Computed values

1. gaseous GeH3(NHtBu), name: (tert-butylamino)germane: G0W0@ωB97X-D3(BJ)//ωB97X-D3(BJ) (remark: not checked against measurements) electron binding energy of occupied level 15, numbered downward from the highest with degenerate levels taken together 22.4 eV, electron binding energy of occupied level 16, numbered downward from the highest with degenerate levels taken together 24.2 eV, electron binding energy of occupied level 17, numbered downward from the highest with degenerate levels taken together 27.4 eV
2. gaseous SiH3(Me-amd), name: (N,N'-dimethylacetamidinato)silane: G0W0@ωB97X-D3(BJ)//ωB97X-D3(BJ) (remark: not checked against measurements) electron binding energy of occupied level 15, numbered downward from the highest with degenerate levels taken together 21.5 eV, electron binding energy of occupied level 16, numbered downward from the highest with degenerate levels taken together 23.1 eV, electron binding energy of occupied level 17, numbered downward from the highest with degenerate levels taken together 23.9 eV, electron binding energy of occupied level 18, numbered downward from the highest with degenerate levels taken together 26.9 eV, electron binding energy of occupied level 19, numbered downward from the highest with degenerate levels taken together 29.3 eV
3. gaseous AsCl2(NEt2), name: dichloro(diethylamino)arsine: G0W0@ωB97X-D3(BJ)//ωB97X-D3(BJ) (remark: not checked against measurements) electron binding energy of occupied level 15, numbered downward from the highest with degenerate levels taken together 20.2 eV, electron binding energy of occupied level 16, numbered downward from the highest with degenerate levels taken together 21.4 eV, electron binding energy of occupied level 17, numbered downward from the highest with degenerate levels taken together 23.6 eV, electron binding energy of occupied level 18, numbered downward from the highest with degenerate levels taken together 24.4 eV, electron binding energy of occupied level 19, numbered downward from the highest with degenerate levels taken together 24.7 eV, electron binding energy of occupied level 20, numbered downward from the highest with degenerate levels taken together 25.6 eV
4. gaseous CF2BrCF2Br, name: 1,2-dibromotetrafluoroethane: G0W0@ωB97X-D3(BJ)//ωB97X-D3(BJ) (remark: not checked against measurements) electron binding energy of occupied level 15, numbered downward from the highest with degenerate levels taken together 20.7 eV, electron binding energy of occupied level 16, numbered downward from the highest with degenerate levels taken together 20.9 eV, electron binding energy of occupied level 17, numbered downward from the highest with degenerate levels taken together 22.6 eV, electron binding energy of occupied level 18, numbered downward from the highest with degenerate levels taken together 24.2 eV, electron binding energy of occupied level 19, numbered downward from the highest with degenerate levels taken together 26.4 eV, electron binding energy of occupied level 20, numbered downward from the highest with degenerate levels taken together 27.0 eV
5. gaseous AsMe2(OSiMe3), name: dimethyl(trimethylsiloxy)arsine: G0W0@ωB97X-D3(BJ)//ωB97X-D3(BJ) (remark: not checked against measurements) electron binding energy of occupied level 15, numbered downward from the highest with degenerate levels taken together 22.1 eV, electron binding energy of occupied level 16, numbered downward from the highest with degenerate levels taken together 22.8 eV, electron binding energy of occupied level 17, numbered downward from the highest with degenerate levels taken together 23.3 eV, electron binding energy of occupied level 18, numbered downward from the highest with degenerate levels taken together 29.6 eV